Relaxed structures from a DFT study of a Ga vacancy near the interface of SiO2 on GaN(1-100)

They can include metastable forms and reference structures, such as a clean host or a free molecule. Learned potentials proposed many of the starting structures, and made any amorphous part.

A periodic cell (Ga79H4N80O70Si35, charge -1, net moment 2 μB), relaxed in HSE06:
268
Lattice="12.7344 0 0 0 10.3688 0 -0.7418 0.9081 25.2844" pbc="T T T"
N 10.885 4.711 0.399
Ga 10.94 2.708 0.596
N 1.416 4.748 0.638
N 4.58 4.827 0.626
Ga 1.394 8.059 0.607
N 10.846 9.892 0.634
N 1.485 10.031 0.589
Ga 1.38 2.775 0.661
N 7.719 4.605 0.698
Ga 10.932 7.949 0.651
Ga 7.745 8.01 0.714
Ga 4.595 2.861 0.786
Ga 4.554 8.053 0.812
N 4.629 10.004 0.836
Ga 7.748 2.682 0.943
N 7.701 9.975 0.915
N 12.527 2.18 1.421
Ga 12.488 5.409 1.389
Ga 12.525 0.312 1.494
Ga 9.351 5.353 1.55
Ga 2.964 5.474 1.581
N 9.349 7.303 1.632
N 12.552 7.373 1.573
Ga 9.361 0.215 1.727
Ga 2.985 0.284 1.686
N 2.99 2.232 1.669
N 9.406 2.154 1.722
Ga 6.174 5.414 1.652
N 2.922 7.414 1.672
N 6.159 7.358 1.694
Ga 6.154 0.265 1.841
N 6.114 2.204 1.826
N 12.512 5.041 3.322
N 2.978 4.812 3.43
N 9.345 4.765 3.418
Ga 12.523 8 3.415
N 12.523 9.958 3.365
Ga 9.445 2.797 3.527
Ga 2.987 2.867 3.459
N 6.153 4.796 3.494
Ga 2.947 8.02 3.496
Ga 6.165 7.997 3.527
Ga 9.357 7.971 3.467
N 9.358 9.916 3.524
N 2.968 9.972 3.496
Ga 6.16 2.844 3.601
N 6.152 9.945 3.616
Ga 1.326 0.203 4.353
Ga 7.788 0.236 4.445
Ga 10.973 0.281 4.378
N 7.764 2.189 4.443
Ga 1.385 5.432 4.355
Ga 4.556 5.439 4.398
Ga 7.774 5.408 4.386
Ga 10.915 5.392 4.367
N 1.364 7.384 4.42
N 4.543 7.383 4.429
N 7.765 7.356 4.424
N 10.955 7.356 4.398
Ga 4.538 0.245 4.45
N 1.567 2.115 4.518
N 10.88 2.146 4.509
N 4.537 2.202 4.455
Ga 10.927 2.81 6.228
N 1.359 4.793 6.203
N 4.556 4.794 6.241
N 7.76 4.779 6.236
N 10.932 4.783 6.22
Ga 10.953 8.007 6.231
N 10.953 9.946 6.236
N 1.363 9.963 6.222
Ga 1.338 2.848 6.271
Ga 4.549 2.837 6.268
Ga 7.776 2.818 6.261
Ga 1.367 8.014 6.254
Ga 4.545 8.017 6.263
Ga 7.761 8.009 6.252
N 4.542 9.968 6.275
N 7.761 9.96 6.277
Ga 2.953 5.431 7.141
Ga 6.167 5.423 7.146
Ga 12.506 5.426 7.149
Ga 9.37 10.611 7.149
N 2.952 2.197 7.166
N 6.157 2.196 7.167
N 9.335 2.192 7.229
N 12.511 2.189 7.187
Ga 9.352 5.414 7.157
N -0.199 7.373 7.212
N 2.953 7.382 7.207
N 6.147 7.376 7.168
N 9.362 7.367 7.163
Ga 2.941 10.609 7.155
Ga 6.153 10.608 7.152
Ga 12.519 10.601 7.154
Ga -0.234 2.834 8.994
Ga 2.959 2.836 8.979
Ga 6.164 2.838 8.988
Ga 9.332 2.833 9.035
N -0.224 4.793 9.001
N 2.951 4.795 8.979
N 6.167 4.794 8.995
N 9.348 4.786 9.011
Ga 6.142 8.016 8.999
Ga 9.367 8.017 8.982
N -0.207 9.964 9
N 2.953 9.97 8.993
N 6.143 9.966 8.984
N 9.35 9.97 8.995
Ga -0.184 8.017 9.054
Ga 2.954 8.025 9.055
N 1.367 2.179 9.873
N 4.565 2.186 9.875
Ga 4.557 5.441 9.873
Ga 7.764 5.407 9.935
Ga 1.366 5.455 9.908
N 7.761 7.36 9.864
Ga 1.375 10.582 9.933
Ga 4.549 10.594 9.901
Ga 7.736 10.625 9.869
Ga 10.941 10.609 9.907
N 7.728 2.212 9.97
N 10.927 2.2 9.959
Ga 10.925 5.414 9.951
N 4.548 7.391 9.982
N 10.95 7.368 9.955
N 1.399 7.4 10.083
Ga 1.374 2.873 11.642
Ga 7.77 8.038 11.641
Ga 4.552 2.847 11.667
N 1.359 4.836 11.722
N 4.559 4.805 11.68
N 4.53 9.96 11.727
N 7.717 9.981 11.674
N 10.945 9.955 11.729
Ga 7.708 2.835 11.819
Ga 10.935 2.85 11.784
N 7.783 4.779 11.804
N 10.903 4.799 11.81
Ga 4.574 8.026 11.839
Ga 10.954 8.008 11.769
N 1.383 9.934 11.762
Ga 1.407 8.014 12.007
N 2.948 2.23 12.524
N -0.166 2.149 12.619
N 9.332 2.149 12.649
N 6.248 7.335 12.61
N 9.317 7.426 12.649
Ga 9.321 10.584 12.588
N 6.085 2.141 12.732
Ga -0.217 5.371 12.749
Ga 2.982 5.411 12.653
Ga 6.143 5.378 12.651
Ga -0.205 10.547 12.689
Ga 6.131 10.547 12.661
Ga 2.959 10.616 12.713
Ga 9.339 5.444 12.809
N -0.245 7.326 12.907
N 3.103 7.369 13.103
H 9.36 2.415 13.633
Si 0.037 2.765 14.244
Si 2.891 2.863 14.162
O 2.881 4.447 14.154
O 5.979 4.409 14.182
Si 9.215 8.185 14.25
O 6.094 9.538 14.185
O 9.158 9.777 14.186
H 2.885 10.287 14.197
Si 5.748 2.84 14.331
O -0.186 4.344 14.253
Si 6.372 7.969 14.25
O -0.229 9.617 14.266
Si 12.146 8.081 14.507
O 9.462 5.053 14.593
O 1.505 2.304 14.785
O 4.266 2.357 14.825
O 5.212 7.081 14.944
Si 3.636 7.483 14.876
O 7.828 7.607 14.888
O 10.602 7.763 14.935
O 11.648 1.938 15.057
O 6.658 2.165 15.447
O 3.69 8.915 15.676
O 2.85 6.452 15.835
O 0.157 7.39 15.754
Si 9.357 4.73 16.161
O 7.895 4.156 16.505
Si 11.364 2.313 16.596
O 10.38 3.559 16.596
Si 7.265 2.726 16.827
O 8.249 1.511 17.145
O 0.03 2.733 17.263
O 9.606 5.889 17.255
Si 3.899 9.162 17.28
O 10.772 1.051 17.406
Si 0.097 7.591 17.371
Si 2.786 6.417 17.464
O 0.404 9.165 17.577
O 2.797 10.293 17.641
O 1.246 6.59 17.921
O 3.632 7.707 17.953
O 5.284 9.626 18.001
O 6.301 2.983 18.077
O 3.417 5.099 18.143
Si 9.361 1.102 18.198
O 11.484 7.293 18.184
Si 1.446 9.989 18.479
Si 10.116 6.557 18.628
Si 0.439 2.509 18.807
O 9.019 10.049 18.794
O 0.821 0.97 19.053
O 1.656 3.463 19.108
O 8.945 7.541 19.132
O 9.424 2.258 19.326
Si 3.107 4.04 19.339
O 4.161 2.832 19.39
Si 5.743 2.575 19.527
Si 5.627 9.859 19.597
O 1.851 9.007 19.668
O 6.041 1.03 19.822
O 11.962 2.946 19.756
Si 8.556 8.926 19.84
O 10.43 5.625 19.934
O 6.94 8.999 20.04
Si 10.608 2.406 20.427
O 4.31 9.583 20.516
O 6.399 3.416 20.746
O 3.118 4.705 20.797
Si 2.922 8.782 20.836
O 10.903 0.919 20.939
O 3.348 7.249 20.903
O 8.167 5.325 21.15
O 5.482 5.807 21.227
O 9.426 9.124 21.202
Si 9.769 5.095 21.328
O 10.11 3.517 21.475
Si 3.887 5.896 21.532
Si 6.699 4.783 21.554
O 12.055 9.001 21.777
Si 10.716 9.931 21.796
O 2.052 9.136 22.133
O 10.346 5.784 22.702
Si 0.581 9.296 22.796
O 3.478 5.804 23.101
O 0.333 10.881 23.112
O 6.715 4.668 23.17
O 10.521 10.456 23.296
O 8.191 11 23.825
O 2.66 11.197 23.834
O 8.264 6.603 23.928
O 5.432 11.038 23.893
Si 9.868 6.474 24.106
O 5.63 6.798 24.117
O 0.551 8.433 24.151
Si 9.715 1.041 24.287
Si 1.139 1.284 24.256
O 9.97 2.613 24.33
O 0.932 2.856 24.326
Si 6.905 5.846 24.259
Si 4.043 6.615 24.373
O 10.423 7.937 24.363
Si 4.04 1.274 24.505
O 4.078 2.867 24.534
O 3.489 8.094 24.527
H 7.025 8.703 24.487
Si 6.856 1.146 24.556
O 6.921 2.718 24.666
H 0.729 5.993 24.96

A periodic cell (Ga79H4N80O70Si35, charge -2, net moment 1 μB), relaxed in HSE06:
268
Lattice="12.7344 0 0 0 10.3688 0 -0.7418 0.9081 25.2844" pbc="T T T"
N 10.879 4.718 0.395
Ga 10.842 2.754 0.567
N 4.58 4.836 0.629
Ga 1.398 8.044 0.607
N 10.834 9.889 0.631
N 1.479 10.031 0.594
Ga 1.458 2.824 0.694
N 7.713 4.612 0.692
N 1.408 4.76 0.661
Ga 10.928 7.936 0.652
Ga 7.741 8.015 0.713
Ga 4.599 2.874 0.819
Ga 4.549 8.056 0.818
N 4.625 10.011 0.828
N 7.694 9.985 0.904
Ga 7.731 2.694 0.954
N 12.509 2.09 1.266
Ga 12.518 0.175 1.531
Ga 12.495 5.427 1.511
N 12.552 7.413 1.546
Ga 9.346 5.36 1.565
Ga 2.966 5.474 1.615
N 9.342 7.307 1.625
Ga 9.348 0.211 1.736
Ga 2.987 0.28 1.71
N 2.997 2.23 1.687
N 9.398 2.156 1.718
Ga 6.171 5.423 1.665
N 2.924 7.415 1.668
N 6.158 7.366 1.689
Ga 6.148 0.264 1.849
N 6.116 2.203 1.831
N 12.505 4.945 3.312
N 2.984 4.801 3.433
N 9.34 4.765 3.413
Ga 12.533 7.953 3.429
N 12.528 9.936 3.375
Ga 2.927 2.835 3.533
Ga 9.431 2.804 3.54
N 6.155 4.801 3.493
Ga 2.934 8.015 3.511
Ga 6.16 7.995 3.534
Ga 9.36 7.962 3.477
N 9.346 9.905 3.515
N 2.975 9.957 3.492
Ga 6.154 2.848 3.613
N 6.151 9.942 3.615
Ga 1.309 5.37 4.302
Ga 10.989 5.365 4.313
Ga 7.786 0.237 4.445
Ga 1.345 0.288 4.366
Ga 10.971 0.254 4.381
N 7.757 2.187 4.437
Ga 4.54 5.428 4.397
Ga 7.781 5.406 4.385
N 1.373 7.366 4.422
N 4.545 7.376 4.426
N 7.761 7.353 4.422
N 10.941 7.358 4.401
Ga 4.529 0.254 4.451
N 1.49 2.135 4.455
N 10.828 2.099 4.499
N 4.567 2.199 4.453
Ga 1.352 2.809 6.167
Ga 10.953 2.801 6.194
N 1.366 4.779 6.194
N 4.561 4.785 6.242
N 7.763 4.774 6.234
N 10.937 4.772 6.203
Ga 1.37 8.003 6.237
Ga 7.765 8.004 6.249
Ga 10.957 7.992 6.222
N 1.365 9.945 6.226
N 10.956 9.93 6.241
Ga 4.543 2.823 6.262
Ga 7.783 2.812 6.256
Ga 4.542 8.012 6.259
N 4.544 9.961 6.274
N 7.764 9.955 6.275
Ga 2.941 5.415 7.118
Ga 6.167 5.416 7.135
Ga 9.369 5.403 7.134
Ga 12.52 5.403 7.123
Ga -0.205 10.598 7.14
Ga 2.935 10.616 7.141
Ga 6.153 10.606 7.143
Ga 9.379 10.611 7.138
N 2.963 2.193 7.179
N 6.166 2.191 7.167
N 9.345 2.189 7.221
N 12.522 2.178 7.171
N -0.197 7.357 7.208
N 2.958 7.37 7.206
N 6.149 7.371 7.166
N 9.361 7.357 7.161
Ga -0.221 2.828 8.962
Ga 2.963 2.834 8.963
Ga 6.168 2.835 8.979
Ga 9.341 2.83 9.018
N -0.219 4.787 8.996
N 2.956 4.794 8.977
N 6.171 4.791 8.993
N 9.353 4.783 9.003
Ga -0.181 8.011 9.033
Ga 2.957 8.021 9.039
Ga 6.145 8.014 8.989
Ga 9.371 8.013 8.969
N -0.203 9.958 8.997
N 2.958 9.965 8.991
N 6.147 9.963 8.982
N 9.353 9.966 8.992
N 1.371 2.176 9.87
N 4.573 2.185 9.877
N 10.936 2.198 9.949
Ga 4.558 5.439 9.86
Ga 7.77 5.405 9.919
Ga 10.933 5.409 9.933
Ga 1.37 5.45 9.892
N 7.764 7.359 9.86
N 10.954 7.364 9.949
Ga 1.38 10.58 9.918
Ga 4.55 10.594 9.889
Ga 7.741 10.625 9.857
Ga 10.947 10.608 9.892
N 7.736 2.211 9.965
N 4.552 7.39 9.979
N 1.402 7.396 10.079
Ga 1.378 2.873 11.627
Ga 7.773 8.039 11.63
Ga 4.556 2.849 11.657
N 1.362 4.837 11.717
N 4.564 4.807 11.677
N 4.534 9.962 11.723
N 7.721 9.982 11.669
N 10.949 9.956 11.722
Ga 7.715 2.836 11.805
Ga 10.942 2.849 11.765
N 7.788 4.78 11.798
N 10.907 4.799 11.804
Ga 4.579 8.027 11.826
Ga 10.956 8.009 11.753
N 1.388 9.935 11.757
Ga 1.408 8.014 11.985
N 2.952 2.234 12.52
N -0.161 2.151 12.615
N 9.339 2.15 12.641
Ga 2.985 5.412 12.641
Ga 6.148 5.38 12.639
N 6.253 7.338 12.608
N 9.321 7.427 12.643
Ga 9.326 10.586 12.575
N 6.091 2.144 12.729
Ga -0.213 5.371 12.735
Ga -0.201 10.548 12.676
Ga 6.135 10.549 12.651
Ga 2.962 10.619 12.702
Ga 9.344 5.445 12.794
N -0.242 7.328 12.901
N 3.109 7.371 13.101
H 9.368 2.417 13.624
Si 0.043 2.77 14.233
Si 2.895 2.869 14.153
O -0.185 4.348 14.248
O 5.986 4.416 14.178
O 2.887 4.454 14.15
Si 6.378 7.974 14.243
Si 9.22 8.189 14.239
O 6.101 9.544 14.182
O 9.166 9.781 14.179
H 2.888 10.3 14.19
Si 5.752 2.847 14.32
O -0.23 9.622 14.262
Si 12.148 8.084 14.494
O 9.458 5.059 14.587
O 1.51 2.315 14.785
O 4.27 2.366 14.823
O 5.218 7.093 14.948
Si 3.64 7.487 14.862
O 7.833 7.615 14.885
O 10.605 7.766 14.932
O 11.658 1.944 15.056
O 6.661 2.176 15.443
O 0.158 7.399 15.749
O 3.686 8.919 15.67
O 2.856 6.459 15.831
Si 9.358 4.739 16.152
O 7.898 4.168 16.512
Si 11.367 2.324 16.589
O 10.379 3.567 16.593
Si 7.261 2.739 16.821
O 8.241 1.523 17.151
O 0.027 2.746 17.269
O 9.611 5.896 17.25
Si 3.901 9.167 17.269
O 10.771 1.063 17.399
Si 0.098 7.6 17.362
Si 2.789 6.427 17.456
O 0.403 9.174 17.575
O 2.8 10.299 17.637
O 1.249 6.602 17.916
O 3.636 7.715 17.951
O 5.287 9.635 17.989
O 6.288 2.997 18.067
O 3.415 5.109 18.141
Si 9.363 1.116 18.193
O 11.489 7.3 18.183
Si 1.449 9.995 18.474
Si 10.119 6.565 18.622
Si 0.439 2.517 18.81
O 9.026 10.063 18.793
O 0.825 0.977 19.05
O 1.656 3.471 19.111
O 8.947 7.553 19.121
O 9.428 2.274 19.319
Si 3.104 4.056 19.342
O 4.159 2.849 19.4
Si 5.742 2.591 19.52
Si 5.63 9.872 19.584
O 1.856 9.012 19.661
O 6.043 1.044 19.808
O 11.966 2.952 19.765
Si 8.561 8.937 19.833
O 10.427 5.635 19.931
O 6.944 9.013 20.029
Si 10.605 2.418 20.427
O 4.314 9.598 20.502
O 6.404 3.429 20.736
O 3.105 4.729 20.795
Si 2.925 8.803 20.835
O 10.893 0.929 20.935
O 3.347 7.271 20.919
O 8.162 5.34 21.141
O 5.473 5.814 21.216
O 9.431 9.128 21.195
Si 9.763 5.109 21.328
O 10.101 3.528 21.471
Si 3.881 5.911 21.541
Si 6.695 4.795 21.551
O 12.065 9.024 21.766
Si 10.717 9.939 21.794
O 2.059 9.19 22.122
O 10.345 5.79 22.699
Si 0.586 9.324 22.793
O 3.472 5.81 23.106
O 0.322 10.906 23.116
O 6.706 4.673 23.161
O 10.518 10.463 23.291
O 2.638 0.892 23.842
O 8.193 11.032 23.818
O 8.259 6.596 23.909
O 5.424 11.079 23.884
Si 9.863 6.479 24.11
O 5.625 6.801 24.1
O 0.565 8.449 24.134
Si 9.719 1.042 24.294
Si 1.111 1.3 24.28
O 10.023 2.612 24.33
Si 6.899 5.849 24.259
O 10.402 7.95 24.342
O 0.833 2.869 24.36
Si 4.041 6.622 24.383
Si 4.032 1.304 24.515
O 4.074 2.897 24.549
O 3.497 8.106 24.519
H 7.022 8.717 24.481
Si 6.853 1.168 24.556
O 6.946 2.74 24.665
H 0.701 6.005 24.983

A periodic cell (Ga79H4N80O70Si35, charge -3), relaxed in HSE06:
268
Lattice="12.7344 0 0 0 10.3688 0 -0.7418 0.9081 25.2844" pbc="T T T"
N 10.879 4.713 0.403
Ga 10.932 2.704 0.587
N 4.578 4.819 0.629
Ga 1.384 8.05 0.617
N 10.819 9.884 0.621
N 1.493 10.019 0.584
Ga 1.362 2.766 0.696
N 7.712 4.6 0.697
N 1.403 4.736 0.668
Ga 10.935 7.942 0.658
Ga 7.743 8 0.728
Ga 4.573 2.848 0.811
Ga 4.541 8.043 0.826
N 4.625 9.996 0.836
Ga 7.739 2.673 0.945
N 7.689 9.965 0.912
N 12.5 2.125 1.355
Ga 12.518 0.284 1.512
Ga 12.496 5.387 1.522
N 12.549 7.392 1.549
Ga 9.36 5.341 1.565
Ga 2.947 5.45 1.61
N 9.344 7.293 1.634
Ga 9.354 0.21 1.73
Ga 2.976 0.28 1.705
N 9.393 2.149 1.716
N 2.982 2.222 1.687
Ga 6.168 5.405 1.666
N 6.152 7.349 1.698
N 2.919 7.398 1.672
Ga 6.145 0.258 1.849
N 6.111 2.197 1.826
N 12.505 4.981 3.343
N 2.98 4.795 3.441
N 9.342 4.759 3.423
Ga 12.53 7.949 3.421
N 12.526 9.926 3.369
Ga 2.909 2.825 3.519
Ga 9.443 2.794 3.526
N 6.154 4.793 3.5
Ga 2.93 8.011 3.507
Ga 6.157 7.99 3.535
Ga 9.36 7.96 3.476
N 9.345 9.901 3.518
N 2.972 9.951 3.495
Ga 6.15 2.839 3.606
N 6.149 9.937 3.622
Ga 1.311 5.375 4.31
Ga 10.984 5.37 4.321
Ga 7.789 0.238 4.439
Ga 1.33 0.284 4.353
Ga 4.522 0.254 4.445
Ga 10.982 0.251 4.368
N 7.753 2.186 4.441
Ga 4.536 5.422 4.394
Ga 7.782 5.4 4.382
N 7.757 7.348 4.429
N 1.376 7.369 4.433
N 4.543 7.371 4.434
N 10.934 7.362 4.413
N 1.512 2.121 4.494
N 10.798 2.084 4.537
N 4.564 2.198 4.456
Ga 1.354 2.811 6.181
Ga 10.948 2.804 6.207
N 1.367 4.78 6.212
N 7.761 4.774 6.242
N 10.934 4.774 6.222
Ga 1.369 8.008 6.237
Ga 7.764 8.005 6.246
Ga 10.955 7.997 6.223
N 1.363 9.945 6.238
Ga 4.539 2.822 6.258
Ga 7.782 2.81 6.252
N 4.559 4.785 6.25
Ga 4.54 8.013 6.256
N 10.955 9.931 6.252
N 4.542 9.962 6.28
N 7.764 9.956 6.281
Ga 2.941 5.418 7.122
Ga 6.165 5.418 7.133
Ga 9.365 5.406 7.138
Ga 12.519 5.407 7.127
Ga -0.207 10.601 7.139
Ga 2.932 10.62 7.137
Ga 6.151 10.608 7.139
Ga 9.38 10.616 7.134
N 2.969 2.195 7.198
N 6.164 2.193 7.175
N 9.335 2.191 7.239
N 12.52 2.181 7.188
N -0.198 7.359 7.218
N 2.958 7.372 7.217
N 6.148 7.373 7.173
N 9.358 7.36 7.171
Ga -0.223 2.832 8.97
Ga 2.966 2.838 8.971
Ga 6.167 2.838 8.979
Ga 9.337 2.835 9.026
N -0.22 4.79 9.01
N 2.957 4.798 8.991
N 6.17 4.795 9.002
N 9.351 4.787 9.016
Ga -0.183 8.016 9.034
Ga 2.957 8.026 9.04
Ga 6.144 8.018 8.988
Ga 9.369 8.018 8.97
N -0.205 9.962 9.009
N 2.958 9.969 9
N 6.146 9.968 8.988
N 9.351 9.971 9.001
N 1.371 2.18 9.881
N 4.575 2.189 9.89
Ga 4.559 5.444 9.864
Ga 7.768 5.41 9.923
Ga 10.931 5.414 9.937
Ga 1.369 5.455 9.897
N 7.762 7.363 9.869
Ga 1.379 10.585 9.919
Ga 4.55 10.599 9.89
Ga 7.739 10.629 9.859
Ga 10.945 10.612 9.894
N 7.731 2.215 9.979
N 10.933 2.203 9.962
N 4.552 7.394 9.988
N 10.952 7.369 9.957
N 1.402 7.4 10.088
Ga 1.378 2.879 11.633
Ga 7.772 8.045 11.634
Ga 4.557 2.855 11.663
N 1.362 4.843 11.727
N 4.565 4.813 11.686
N 4.534 9.967 11.731
N 7.719 9.988 11.677
N 10.948 9.961 11.731
Ga 7.713 2.841 11.811
Ga 10.94 2.854 11.771
N 7.787 4.785 11.809
N 10.906 4.804 11.814
Ga 4.579 8.033 11.828
Ga 10.955 8.015 11.756
N 1.388 9.94 11.765
Ga 1.405 8.019 11.985
N 2.952 2.24 12.529
N -0.162 2.155 12.623
Ga 2.985 5.417 12.645
Ga 6.148 5.385 12.646
N 6.252 7.344 12.617
Ga 9.324 10.591 12.579
N 6.09 2.15 12.742
N 9.337 2.156 12.652
Ga -0.214 5.375 12.741
N 9.32 7.433 12.652
Ga -0.201 10.552 12.68
Ga 2.962 10.623 12.706
Ga 6.133 10.554 12.656
Ga 9.344 5.451 12.8
N -0.243 7.332 12.908
N 3.11 7.375 13.107
H 9.368 2.421 13.634
Si 0.042 2.774 14.239
Si 2.894 2.874 14.16
O 5.984 4.422 14.189
O 2.887 4.459 14.157
Si 6.378 7.981 14.249
Si 9.219 8.196 14.245
O 6.101 9.55 14.191
O 9.165 9.788 14.186
H 2.893 10.315 14.197
Si 5.75 2.853 14.328
O -0.186 4.353 14.257
O -0.228 9.627 14.269
Si 12.148 8.089 14.498
O 9.463 5.067 14.597
O 1.509 2.321 14.794
O 4.269 2.374 14.835
Si 3.64 7.488 14.862
O 7.833 7.623 14.894
O 10.605 7.775 14.939
O 5.22 7.099 14.958
O 11.657 1.946 15.061
O 6.659 2.182 15.452
O 3.682 8.92 15.672
O 2.856 6.46 15.83
O 0.156 7.399 15.752
Si 9.364 4.742 16.16
O 7.902 4.173 16.515
Si 11.368 2.321 16.595
O 10.384 3.567 16.598
Si 7.265 2.745 16.828
O 8.248 1.531 17.151
O 0.031 2.736 17.272
O 9.619 5.894 17.261
Si 3.902 9.165 17.272
O 10.771 1.06 17.403
Si 0.1 7.599 17.366
Si 2.791 6.423 17.456
O 0.407 9.172 17.577
O 2.802 10.298 17.639
O 1.251 6.598 17.915
O 3.64 7.71 17.948
O 5.289 9.63 17.989
O 6.295 3.004 18.074
O 3.417 5.102 18.134
Si 9.363 1.119 18.2
O 11.492 7.3 18.188
Si 1.454 9.988 18.481
Si 10.123 6.565 18.636
Si 0.444 2.51 18.814
O 9.011 10.066 18.791
O 0.83 0.971 19.055
O 1.666 3.461 19.103
O 8.949 7.558 19.118
O 9.433 2.28 19.32
Si 3.11 4.055 19.343
O 4.168 2.851 19.403
Si 5.75 2.589 19.528
Si 5.629 9.867 19.587
O 1.865 8.997 19.656
O 6.048 1.039 19.797
O 11.972 2.951 19.763
Si 8.56 8.938 19.839
O 10.432 5.641 19.944
O 6.941 9.006 20.029
Si 10.612 2.415 20.433
O 4.309 9.604 20.499
O 6.419 3.414 20.743
O 3.101 4.736 20.789
Si 2.928 8.793 20.841
O 10.899 0.918 20.914
O 3.38 7.268 20.908
O 8.169 5.328 21.141
O 5.48 5.79 21.217
O 9.432 9.131 21.192
Si 9.771 5.109 21.347
O 10.116 3.528 21.471
Si 3.89 5.905 21.547
Si 6.706 4.781 21.565
O 12.061 9.021 21.769
Si 10.719 9.942 21.802
O 2.05 9.158 22.118
O 10.352 5.792 22.708
Si 0.582 9.317 22.806
O 3.467 5.807 23.102
O 0.334 10.9 23.109
O 6.718 4.653 23.169
O 10.511 10.486 23.281
O 8.168 10.983 23.809
O 2.658 11.198 23.826
O 8.261 6.578 23.904
O 5.419 11.035 23.883
Si 9.865 6.473 24.133
O 5.623 6.772 24.089
O 0.559 8.439 24.139
Si 9.685 1.043 24.293
Si 1.141 1.291 24.275
O 9.904 2.619 24.305
O 0.952 2.864 24.334
Si 6.904 5.834 24.27
O 10.385 7.955 24.339
Si 4.04 6.606 24.391
Si 4.032 1.27 24.516
O 4.075 2.863 24.546
O 3.506 8.094 24.521
H 7.008 8.68 24.5
Si 6.842 1.135 24.559
O 6.908 2.707 24.663
H 0.691 5.989 24.993
